{"formula": "Si(100)-(2×1) surface with every surface dimer terminated by one Cl per atom", "case": "etch step (*Si)2(*SiCl)GeCl + Cl(g) → Ge-Cl-Si, with the radical bridging the two atoms whose bond has parted (Cl• breaking the Ge-Si dimer bond, from the Ge side; Ge in place of the reacting Si atom), periodic surface cell, 1.18 nm² in area", "xc": "r2SCAN+rVV10", "remark": "its electronic state is in doubt; other bonds change too; without the halogen atom's spin-orbit coupling", "zero-point contribution to the reaction energy, referenced to the separated reactants and taken to the product [eV]": 0.04}
{"formula": "otherwise H-covered Si(001)-2×1, with its top two layers of Ge", "case": "reaction Cl* + H* → HCl(g) (recombinative desorption) at neighbouring atoms of two dimers in one row (Ge-Cl and Ge-H), slab model with a 2.36 nm² lateral cell", "xc": "r2SCAN+rVV10", "change in the reaction energy on including ZPE, with the products fully separated [eV]": -0.06}